Simulation summary

hybrid DFT (HSE06) predicts that monoclinic intermetallic BaZnIn (space group #12) has a computed energy gap of 0.00 eV.
hybrid DFT (HSE06) predicts that tetragonal Sc2AgAsSe2 (space group #119) has a computed energy gap of 1.93 eV.
DFT (LDA) predicts that anhydrite (calcium sulfate) (space group #63) has a computed energy gap of 6.05 eV.
hybrid DFT (HSE06) gives orthorhombic intermetallic Nb5Mo3 (space group #65) (using the V5Mo3 cell parameters) a computed energy gap of 0.00 eV.
r2SCAN0 gives CsYIn2I4Br2 (space group P1) (+2% uniaxial strain along [001], other dimensions held) a computed energy gap of 3.91 eV.
DFT (LDA) gives rhombohedral intermetallic EuNi3 (space group #166) a computed energy gap of 0.00 eV.
DFT (LDA) gives monoclinic hafnium tungstate (space group #12) a computed energy gap of 3.48 eV.
hybrid DFT (HSE06) gives orthorhombic NbV2C (niobium vanadium carbide) (space group #63) a computed energy gap of 0.00 eV.